Calculated properties

Compound, Space group, Case, Method, Hydrogen–tantalum bond distance in the defect center [angstrom], net spin magnetic moment [Bohr magnetons]
ordered Hf0.5Zr0.5O2, "Pc, monoclinic", "complex formed by a tantalum atom occupying a hafnium lattice site and a hydrogen interstitial (Ta_{Hf}–H_{i}), polar orthorhombic phase, Hf and Zr in alternate (001) planes, charge -1, C1 symmetry", r²SCAN, 1.818, 1